Crystal; Symmetry; System; Method; Remark; Result
AlN; -; Mo-on-Al substitution, charge 0, spin 1/2, about Cs symmetry, nucleus: Al with 4 N at 1.87 to 1.91 Å, 2.84 Å from the atom with the most spin, mean of 2 alike; r2SCAN on HSE06 geometries; the ground state is unsure; "quadrupole coupling constant CQ(²⁷Al) -3.44 MHz; N↑ − N↓ in the atom's Voronoi cell 0.011 electrons"
isolated Al adatom on Al(111) with 0.25 ML of Au substituted into the surface layer; -; -; r2SCAN+rVV10 in VASP; "not checked against measurements; the added element's arrangement is assumed"; Ea for hopping along the fast-diffusion direction 0.219 eV
reaction Ru(cymene)(chd)* → Ru(cyclo[CH2CHCHCHCHCH])(cymene)* + H* on Ru(0001) precovered with 5.7 CO per nm²; -; 1.59 nm² cell, chd: 1,3-cyclohexadiene, cymene: p-cymene; harmonic transition-state theory on optB88-vdW//rev-vdW-DF2; "the same calculation in rev-vdW-DF2 missed its lab check on clean surfaces' barriers; any barrier to entering the layer is left out; may be too fast, as any rise to the separated fragments isn't counted"; log₁₀ of the reaction probability per gas-surface collision at 300 °C, without blocking by the layer 0.0
C-type Y2O3; -; H at an interstitial site adjacent to a Hf-on-Y substitution, charge 0, C1 symmetry, local vibrational mode: the 2nd highest of 3; DFT-r2SCAN; -; "Δω_harm (H→D at the defect) -311.1 1/cm; H/D wavenumber ratio in the harmonic approximation on deuteration of the defect 1.390"
tmeda adsorbed on Si-terminated NiSi2(111) precovered with 15.6 Ni per nm²; -; 1.15 nm² cell, tmeda: tetramethylethylenediamine; rev-vdW-DF2; this method missed its lab check on clean surfaces; "Ead (negative = bound) -2.23 eV; ΔΔE_ads vs. clean surface (positive = weaker binding) -0.71 eV"
Ge(110) surface with its remaining dangling bonds terminated by H; -; reaction GeH3SiH3(g) → GeH2SiH3* + H* (dissociative adsorption) at two bonded surface atoms (bare Ge and bare Ge), A = 1.36 nm² per surface cell; RPBE//r2SCAN+rVV10; not checked against measurements; "adsorption energy before reaction, E(adsorbed) − E(separated) 0.22 eV; overall reaction energy, from the separated reactants to the product -0.80 eV"
monoclinic ZrO2; P21/c; Ca on Zr's site next to a vacancy of O, charge -1, spin 1/2, on the O site with 3 Zr at a mean 2.09 Å, about C1 symmetry, nucleus: O with 2 Zr at 1.99 to 2.03 Å and 1 Ca at 2.29 Å, 3.68 Å from the atom with the most spin; DFT-HSE06; -; "isotropic ¹⁷O HFCC -6.49 MHz; axial component of the ¹⁷O hyperfine tensor, (A∥ − A_iso)/2 -1.55 MHz; e²qQ/h for ¹⁷O 1.41 MHz; asymmetry of the EFG tensor 0.12; N↑ − N↓ in the atom's Voronoi cell 0.022 electrons; spin-up minus spin-down s occupation in the atom's PAW sphere 0.001 electrons"
diamond (C); -; Sn at a substitutional site adjacent to Be at a substitutional site, charge -1, spin 1/2, about C3v symmetry, nucleus: C with 4 C at 1.52 to 1.54 Å, 3.51 Å from the atom with the most spin, mean of 3 alike; PBEsol on HSE06 geometries; -; "isotropic ¹³C hyperfine coupling constant 37.7 MHz; dipolar ¹³C hyperfine coupling constant T (A∥ = a_iso + 2T) 2.35 MHz; N↑ − N↓ in the atom's Voronoi cell 0.024 electrons"
the gas-phase oxidative addition Ir(CH2CHCH2)(CO)3 + CH4 → IrH(CH2CHCH2)(CH3)(CO)3; -; -; transition-state theory with Eckart tunneling on PBE0-D3(BJ)//ωB97X-D3(BJ); "the same calculation in ωB97M-V missed its lab check on rates; may be far slower at low pressure"; "common logarithm of the high-pressure limiting rate coefficient in cm³ molecule⁻¹ s⁻¹ at 100 °C -35.1; common logarithm of the high-pressure limiting rate coefficient in cm³ molecule⁻¹ s⁻¹ at 200 °C -30.3; common logarithm of the high-pressure limiting rate coefficient in cm³ molecule⁻¹ s⁻¹ at 300 °C -27.1; common logarithm of the high-pressure limiting rate coefficient in cm³ molecule⁻¹ s⁻¹ at 400 °C -24.9"
Si3H8* → SiH3SiH2* + SiH3* on I-precovered, Si-terminated NbSi2(10-12) (5.2 I/nm²); -; in-plane cell area 1.53 nm²; rev-vdW-DF2; DFT didn't follow the whole path; "length of the breaking Si-Si bond at the TS 2.71 angstrom; magnitude of the TS imaginary frequency with the slab atoms held fixed 77 1/cm; net atomic Bader charges summed over the adsorbate in the transition state 0.07 e; ΔE_ZPE‡ for the forward reaction -0.02 eV"
protolysis of Ti(CH3CH(CH3)O)4 by HCOOH in the gas phase, giving Ti(CH3CH(CH3)O)3(HCOO) and CH3CH(CH3)OH; -; -; transition-state theory with Eckart tunneling on PW6B95-D3(BJ)//ωB97X-D3(BJ); "the same calculation in ωB97M-V missed its lab check on rates; overstated, as the saddle lies below the reactants"; "common logarithm of the high-pressure limiting rate coefficient in cm³ molecule⁻¹ s⁻¹ at 100 °C -9.5; common logarithm of the high-pressure limiting rate coefficient in cm³ molecule⁻¹ s⁻¹ at 200 °C -9.8; common logarithm of the high-pressure limiting rate coefficient in cm³ molecule⁻¹ s⁻¹ at 300 °C -10.6; common logarithm of the high-pressure limiting rate coefficient in cm³ molecule⁻¹ s⁻¹ at 400 °C -11.2"
prereaction complex for gas-phase formation of RhH(PH2)Cl3 from RhCl3 and PH3 by oxidative addition (OA); -; singlet spin state; PBE0-D3(BJ)//ωB97X-D3(BJ); "not checked against measurements; a ground state's spin is unsure"; relative enthalpy ΔH at 298 K (isolated reactants taken as zero) -191.8 kJ/mol
β-Ga2O3 (C2/m) with As on 4.17% of the Ga sites (1.6×10²¹ cm⁻³); -; periodic array of neutral dopants, site beside 6 O, at the undoped r2SCAN lattice, site symmetry m, no spin-orbit coupling; HSE06 on r2SCAN geometries; "not checked against measurements; another form is close in energy, and other methods may prefer it"; "doping shift ΔEv of the lowest-energy component of the split VB edge -0.066 eV; spectral weight of the lowest VBM-derived level 25 %; energy shift upon doping of the second-lowest component of the split valence band maximum -0.024 eV; Bloch spectral weight of the second level of the split VBM in order of increasing energy 68 %"
bond-cleaving attack of water, assisted by F⁻, on the Si–N bond of the Si3N4 cluster model SiF3-N(SiH3)2 in the aqueous phase; -; 1 M etchant plus 3 more explicit water molecules, associative channel, second alternative to the lowest channel identified; PBE0-D3(BJ)/SMD//B3LYP-D4; "this method missed its lab check; rough, as a constrained structure stands in for a saddle; ωB97M-V's Si-N barriers are far below those from measured etch rates"; overall free-energy barrier ΔG‡ (25 °C, largest climb from the reactants or any earlier minimum) 42.5 kJ/mol
S vacancy with added N near the interface of amorphous HfO2 on monolayer MoS2; -; interface 1, 1.5 Å deep in the monolayer MoS2; HSE06+D3(BJ); one site in one model; "total spin moment in charge state +1 0.00 μ_B; nearest-neighbor distance of the N atom, to Mo, charge state +1 1.963 angstrom; IAO charge on the nitrogen atom (q = +1) -0.57 e"
H_i in a-Sn-Zn-O (Sn:Zn = 1:1); -; mean across sites; HISS; "a learned potential made the glass; not checked against measurements; some of its traps are shallow in r2SCAN, and may ionise in a larger cell"; "(−1/+1) defect level below the bottom of the conduction band -0.38 eV; thermodynamic transition level ε(+1/-1) measured downwards from the CBM, after any downhill hop in each charge state -0.38 eV"
the gas-phase protolysis Sc(acac)3 + CH3OH → Sc(CH3O)(acac)2 + Hacac; -; Hacac: acetylacetone (enol), acac: acetylacetonate; collision-limit rate theory on ωB97M-V//ωB97X-D3(BJ); "this method missed its lab check on rates; no saddle was found, and the real rate may be far lower"; "base-10 logarithm of an upper limit to the limiting high-pressure rate constant k∞ in cm³ molecule⁻¹ s⁻¹ at 100 °C -18.5; base-10 logarithm of an upper limit to the limiting high-pressure rate constant k∞ in cm³ molecule⁻¹ s⁻¹ at 200 °C -16.3; base-10 logarithm of an upper limit to the limiting high-pressure rate constant k∞ in cm³ molecule⁻¹ s⁻¹ at 300 °C -14.8; base-10 logarithm of an upper limit to the limiting high-pressure rate constant k∞ in cm³ molecule⁻¹ s⁻¹ at 400 °C -13.8"
oxidation of the Ge–Si bond in the SiGe cluster model GeH2(SiH3)-SiH3 by HO2⁻ in water; -; 4 extra explicit H2O, [etchant] = 1 M, multistep oxidation pathway; PBE0-D3(BJ)/SMD//B3LYP-D4; "this method missed its lab check; ωB97M-V's barriers for Ge and SiGe are far above those from measured etch rates"; "overall free-energy barrier ΔG‡ (25 °C, largest climb from the reactants or any earlier minimum) 50.8 kJ/mol; lg(k/s⁻¹) per bond from Eyring theory at 25 °C and c(etchant) = 1 mol/L 3.9"
stepped Ta(110) surface with a single In adatom at a close-packed step; -; -; DFT-PBEsol; -; "shortest distance to an Ta atom at the bottom of the step 2.87 angstrom; q_Bader at the step foot -0.23 e; magnitude of the Hirshfeld spin moment at the step's foot 0.00 μ_B"
amorphous Ga-Zn mixed oxide with a molar Ga-to-Zn ratio of 2:1; -; "Ga atom (bonded to 5 O; 2.27 Å from the defect) at interstitial H (charge +1; as a hydroxyl; nearest metals Ga at 2.3 Å, Zn at 2.6 Å, Zn at 2.6 Å, Ga at 3.0 Å and Zn at 3.3 Å)"; DFT-r2SCAN; "such values missed their lab check; a learned potential made the glass"; "NQCC C_Q for Ga-71 11.8 MHz; asymmetry ηQ of the quadrupole coupling tensor 0.86"
Ga_Hf near the a-HfO2/a-InGaZn4O7 interface; -; 6.0 Å into the amorphous HfO2 from interface 2, at a site bonded to 6 O, Fermi level at the VBM of amorphous InGaZn4O7, against α-Ga and hcp Hf; HISS; "one site in one model; not converged with the cell's size; a hybrid's energy for a metal is a doubtful reference; not checked against measurements"; formation energy, charge state +3 3.94 eV
bilayer of GaSe-type Ga2SeTe (Se-Ga-Ga-Te from the bottom) on SnSe2 in AbC BaaB stacking; -; site order bottom to top, uppercase = anion, coherently strained layers; rev-vdW-DF2; "not checked against measurements; rough, as the gap is nearly or fully closed; sensitive to the choice of valence shells"; "energy relative to AbC AccA stacking -0.36 meV per unit cell; vertical distance between the nearest atomic planes of adjacent layers 3.042 angstrom"
α-quartz SiO2; P3221; F on O's site next to a vacancy of O, net spin 1 μB at charge +2 and 0 μB at charge +1, in a metastable form at charge +2; DFT-r2SCAN; "one charge is never the lowest (negative U); the pair isn't bound at some charges; one charge would lose its carrier to a band; such energies were too low in their lab check"; "photon energy of vertical emission on electron capture at charge +2, if radiative 4.70 eV; vertical absorption energy for exciting a valence band electron to the defect at charge +2 1.90 eV"
am-Ga2O3; -; "O atom (bonded to 4 Ga; 2.77 Å from the defect) at interstitial H (charge -1; as H on metal; nearest metals Ga at 1.6 Å, Ga at 2.8 Å, Ga at 2.9 Å, Ga at 3.0 Å and Ga at 3.2 Å)"; HSE06 on r2SCAN geometries; "such values missed their lab check; a learned potential made the glass; usually not the lowest form at this charge"; nuclear quadrupole coupling constant C_Q of ¹⁷O 1.90 MHz
stepped Pt(100) surface with a single Ti adatom at a close-packed step; -; -; r2SCAN+rVV10; "this method missed its lab check on barriers; the adatom is metastable, as it's lower once it enters or rearranges the surface"; hopping activation energy along the base of the step 0.953 eV
the reaction Si3H8* → SiH3SiH2SiH2* + H* on Si-terminated CoSi2(111) precovered with 6.3 CH2CHCH2 per nm²; -; 1.12 nm² cell; harmonic transition-state theory on RPBE//rev-vdW-DF2; "the surface itself rearranges; the barrier may be too high, as the path starts above the reactants' lowest state; the layer rearranges into a higher form than its reference, and a lower one may exist; the search may have missed a lower arrangement of the layer; a lower path may have been missed; only an estimate, as no saddle converged; the reactant is unbound in this method, so this means little"; "log10 of the forward rate constant in s⁻¹ at 200 °C -12.3; log10 of the forward rate constant in s⁻¹ at 300 °C -8.5; log10 of the forward rate constant in s⁻¹ at 400 °C -5.7"
a-InGaZnO (In:Ga:Zn = 5:1:6); -; "O atom (neighbours Zn at 1.92 Å (which has 4 O), Zn at 1.96 Å (4 O), Zn at 2.01 Å (4 O), Ga at 2.10 Å (3 O); 3.09 Å from the defect) at an O vacancy holding one H (charge -1; as H on metal; the missing O was bonded to 2 In and 1 Ga; nearest metals Ga at 1.6 Å, In at 1.7 Å, In at 2.4 Å, Zn at 3.3 Å and Zn at 3.7 Å)"; LAK on r2SCAN geometries; "such values missed their lab check; a learned potential made the glass; it may ionize in a larger cell; metals trap two of the electrons, and in HSE06 such forms are almost never as stable as charge +1"; "nuclear quadrupole coupling constant C_Q of ¹⁷O 1.75 MHz; asymmetry ηQ of the quadrupole coupling tensor 0.58"
B1 PbS; -; Co-on-Pb substitution, using elemental reference phases for the atomic chemical potentials; DFT-HSE06; "a hybrid suits this metal reservoir poorly; not checked against measurements"; "formation energy (EF = Eg/2) 0.13 eV; energetically most favorable charge state, Fermi level halfway between VBM and CBM 0.00 e; charge-state 0 formation energy (EF at the VB maximum) 0.13 eV"
GaP; -; Ga-site vacancy adjacent to a N-on-P substitution, charge -2, spin 1/2, about C1 symmetry, nucleus: P with 4 Ga at 2.36 to 2.41 Å, 3.96 Å from the atom with the most spin; DFT-HSE06; the isotropic part lacks core polarization; "eigenvalue of A(³¹P) closest to zero 22.9 MHz; ³¹P A-tensor principal component of second-largest magnitude 23.8 MHz; strongest principal phosphorus-31 hyperfine coupling 70.6 MHz"
single interstitial Ru atom in a-TeO2; -; defect charge 0, ensemble average over cells; PBEsol on r2SCAN geometries; "not checked against measurements; a learned potential made the glass; a lower path may be missing"; energy barrier to migrate 10 Å from the most stable site 2.74 eV
solid Ta(C15H28N3)2(C3H9NSi)(NMe2) (C15H28N3 has SMILES CN(C)C(=NC1CCCCC1)[N-]C1CCCCC1, C3H9NSi has SMILES C[Si](C)(C)[N-2]); -; P21/c molecular crystal with 4 formula units in the primitive unit cell; r2SCAN-D4//rev-vdW-DF2; the same calculation in rev-vdW-DF2 missed its lab check on differences between like compounds; "static sublimation energy without vibrational contributions 163.0 kJ/mol; approximate solid-to-gas enthalpy change at 298 K (static energy change − 2RT) 158.0 kJ/mol; D4 dispersion contribution to the static sublimation energy 123.2 kJ/mol"
tungstenite (WS2); P6_3/mmc; S-site vacancy adjacent to a C-on-S substitution, 2H polytype, lattice parameters from experiment, C3v defect in the 0 charge state; RPBE; -; average distance between the defect C atom and 3 neighboring W atoms 1.977 angstrom